First-principles data

| Formula | Case | Functional | Remark | μ(Co solute) [μB] |
|---|---|---|---|---|
| cobalt-containing Σ = 3 (112)[1-10] symmetrical tilt boundary in face-centred cubic Cu | occupying Cu lattice sites, 6.39 solutes per nm² | PBEsol | the solute's site lies off the boundary plane | 1.46 |